Computed values

gas-phase reaction WO2Cl → WO2 + Cl by ωB97M(2)//PBE0-D3(BJ) => ΔH_298K of reaction 467.0 kJ/mol
gas-phase reaction GaMe2(nPr) → GaHMe2 + propene by CCSD(T)//PBE0-D3(BJ) (remark: not checked against measurements) => ΔH_298K for the reaction 102.7 kJ/mol